Compound & Functional & Remark & log10(k_des/s⁻¹) at 200 °C & log10(k_des/s⁻¹) at 300 °C & log10(k_des/s⁻¹) at 400 °C \\
\hline
AlCl3* on Mo(111) & detailed balance with unit sticking on rev-vdW-DF2 & this method missed its lab check on binding energies & -24.2 & -17.1 & -12.1 \\